First-principles data

Calculations on tetragonal Hf3MnRu4 (space group #123) with r2SCAN yield a net moment of 0.00 μB per atom.

Calculations on BaAu2SnS4 (space group C2221) with r2SCAN yield a net moment of 0.00 μB per atom.

With r2SCAN, we obtain for tetragonal LuAu2 (space group #139) a net moment of 0.00 μB per atom.

With r2SCAN, we obtain for monoclinic Cu2Mn3O8 (space group #12) a net moment of 0.00 μB per atom.